Calculated properties

m-hafnia, niobium dopant on a hafnium site complexed with a hydrogen interstitial, charge -1, spin 1/2, about C1 symmetry, nucleus: Hf with 7 O at 2.07 to 2.26 Å, 3.5 Å from the atom with the most spin by PBEsol on HSE06 geometries => net unpaired spin inside the atomic Voronoi polyhedron 0.010 electrons